## Au(100) + 3.0 I/nm² (adsorbed on the bare surface), removal of one surface atom as Au(g), periodic surface cell, 1.34 nm² in area
r2SCAN+rVV10 results
remark: not checked against measurements; an upper bound
removal energy (at the easiest site found, with any ligands taken from the surface): 3.85 eV

## non-crystalline In–Ga–Zn oxide with [In]:[Ga]:[Zn] = 1:1:2, In atom (bonded to 5 O; 3.90 Å from the defect) at an O vacancy holding two H (charge 0; as two H on metals; the missing O was bonded to 2 In and 2 Zn; nearest metals Zn at 1.8 Å, In at 2.2 Å, In at 2.4 Å, Zn at 2.6 Å and Ga at 3.3 Å)
r²SCAN results
remark: not checked against measurements; a learned potential made the glass; with the core hole its sign may differ
initial-state In 1s binding-energy shift (relative to its element's mean in the defect-free film): 0.19 eV
initial-state In 1s binding-energy shift (relative to the same atom without the defect): 0.16 eV